Calculated properties

| compound | space group | case | functional | room-temperature resistivity [μΩ cm] | expt. |
|---|---|---|---|---|---|
| NiSi2 | Fm-3m, cubic | at p = 6 GPa | GGA-PBEsol | 11.3 | NiSi2 (Fm-3m) at ambient pressure: resistivity 50 μΩ cm (approximate) |
| ordered Hf0.75Ti0.25N | P-6m2, hexagonal | - | GGA-PBEsol | 18.3 | - |